Computed values

At the PBEsol level, B-substituted wurtzite GaN (6.25% cation-site substitution) (stress-free, one quasi-random Ga45B3N48 cell, single domain) (remark: the same calculation in r2SCAN+rVV10 missed its lab check) shows a piezoelectric tensor component d33 of 2.3 pm/V, a piezoelectric tensor component d31 of -1.3 pm/V, a piezoelectric tensor component d15 of -2.7 pm/V and an effective piezoelectric coefficient d33,f of a clamped film along c of 1.71 pm/V.
At the r²SCAN + T-matrix and Boltzmann transport level, a substitutional carbon impurity at the oxygen site (CO) in monoclinic hafnium oxide [P2₁/c] (threefold O site, charge +4, C relaxed off the site, like an interstitial beside a vacancy, no free-carrier scattering, 1e20 defects/cm³) (remark: this method missed its lab check on dopants that give free carriers; the defect's scattering is probably a little low; the host's anharmonic force constants fit less well than usual) shows an average defect scattering rate of 1.5 THz phonons from the force-constant difference alone of 16 ns⁻¹, an average defect scattering rate of 2 THz phonons from the force-constant difference alone of 59 ns⁻¹, an average defect scattering rate of 3 THz phonons from the force-constant difference alone of 110 ns⁻¹, an average defect scattering rate of 4 THz phonons from the force-constant difference alone of 130 ns⁻¹, an average defect scattering rate of 6 THz phonons from the force-constant difference alone of 160 ns⁻¹ and an average defect scattering rate of 8 THz phonons from the force-constant difference alone of 180 ns⁻¹.
According to LAK on r²SCAN geometries, a Zn atom (bonded to 4 O; 3.50 Å from the defect) at interstitial H (charge +1; as a hydroxyl; nearest metals Zn at 2.4 Å, In at 2.6 Å, Ga at 2.6 Å, In at 2.8 Å and In at 2.9 Å) in amorphous phase of InGaZnO₄ (270 K/ps quench) (remark: such values missed their lab check; a learned potential made the glass) has a nuclear quadrupole coupling constant C_Q of ⁶⁷Zn of -21.7 MHz.
At the ωB97M-V//PBE0-D3(BJ) level, the gas-phase reaction Zr(NHEt)(NMe2)3 → Zr(NH2)(NMe2)3 + C2H4 (remark: not checked against measurements) shows a ΔH‡ (298 K), one step of 270.8 kJ mol⁻¹, a one-step activation free energy at 298 K and 1 bar of 272 kJ mol⁻¹, a one-step activation free energy at 500 K and 1 bar of 272 kJ mol⁻¹ and a one-step activation free energy at 700 K and 1 bar of 272 kJ mol⁻¹.
At the r2SCAN level, W-site Pb at the energy barrier top for 1/2[1-11] shear on (110) in cubic tungsten (W) [Im-3m] (remark: not checked against measurements) shows a ΔE_seg (site adjacent to the fault plane, nearest position, negative = segregation favored) of -1.283 eV and a change in fault energy per 1% of sites, estimated for a dilute random solid solution of -55.5 mJ/m².
According to a collision-limit estimate on CCSD(T)//PBE0-D3(BJ), the gas-phase reaction SiH2(PMe3) → SiH2 + PMe3 (remark: not checked against measurements) has an upper bound on log10(k∞/s⁻¹) at 200 °C of 0.1, an upper bound on log10(k∞/s⁻¹) at 300 °C of 3.1 and an upper bound on log10(k∞/s⁻¹) at 400 °C of 5.1.
According to r²SCAN+rVV10, the reaction Si-O + HBr → Si-Br + H-O of one molecule with one Si-O bond in amorphous Si2N2O (at one 1.6 Å bond picked as typical, with the attacked Si bonded to 3 O and 1 N, and the leaving O to 2 Si at an angle of 145° to the bond) (remark: a learned potential made the glass; other bonds change too) has a zero-point shift in the energy of the molecular precursor state at the bond (free gas and empty glass as reference) of 0.10 eV.
According to LC-ωPBE-D3(BJ)/SMD//B3LYP-D4, the aqueous oxidation of the Si-B bond of Si(OH)3-BH3⁻ (a cluster model of boron-doped silicon) by peracetic acid (3 further explicit waters, etchant at 1 mol/L, one-step oxidation) (remark: this method missed its lab check) has a ΔG_RC relative to isolated reactants (T = 25 °C) of 18.5 kJ mol⁻¹, a Gibbs free energy of the transition state (Si–O and B–O formation, Si–B and O–O cleavage) relative to the separated reactants at 25 °C of 130.2 kJ mol⁻¹ and a ΔG_PC relative to isolated reactants (T = 25 °C) of -485.4 kJ mol⁻¹.
At the B2GP-PLYP-D3(BJ)//ωB97X-D3(BJ) level, the formation of the RuF₂Cl⁺/Cl⁻ ion pair in electron collisions with free RuF₂Cl₂ molecules (remark: not checked against measurements; a ground state's spin is unsure) shows a 0 K thermochemical limit for the reaction of 8.84 eV.
At the RPBE level, HCN adsorbed on bare Cu(111) (coverage 1.14 per nm², intact) (remark: the same calculation in r2SCAN+rVV10 missed its lab check) shows a binding energy to the surface (negative if bound) of 0.29 eV.
According to r²SCAN ΔSCF on r²SCAN+rVV10 geometries, a Hf atom (bonded to 4 Cl, and to 3 O of the surface) of intact adsorbed HfCl4 on amorphous Al2O3 with 7.2 OH per nm² (coverage 0.90 per nm²) (remark: not checked against measurements; one small patch, and a learned potential made the glass; the surface is metastable, as it has a lower form; a bond of the surface opens; less sure for a transition metal in a compound) has a ΔBE(Hf 4f7/2) vs. gas-phase HfCl₄ (reference Hf bonded to 4 Cl) of -1.88 eV, a Hf 4f7/2 XPS shift due to initial-state effects, relative to Hf with 4 bonded Cl neighbors in HfCl₄ vapor of -0.88 eV and a Hf 4f7/2 core-level shift minus its initial-state part, relative to Hf bonded to 4 Cl in gas-phase HfCl₄ of -1.00 eV.
At the PBE0-D3(BJ) on r²SCAN+rVV10 geometries level, the reaction Si-O + HF → Si-F + H-O of one molecule with one Si-O bond in H-free amorphous silicon oxycarbide with 9 at.% C (Si₄₂C₁₀O₆₄ model) (mean over 3 typical bonds) (remark: barely checked against measurements; the glass is a bond-switching model; probably about 0.2 eV too low, to judge by coupled cluster on molecules; at some sites the attacked bond doesn't fully break; at some sites a higher saddle may lie on the way) shows a ΔE‡ (relative to the separated gas molecule and glass) of 1.02 eV and a reaction barrier measured from the molecule's most stable state beside the bond of 1.35 eV.